We ran PBEsol on YGa2AlAs4 [No. 121] and found that its electron effective mass is 0.11 m₀.
When ScGeTe3 [No. 162] is calculated with r²SCAN+D3(BJ), the electron effective mass is 0.50 m₀.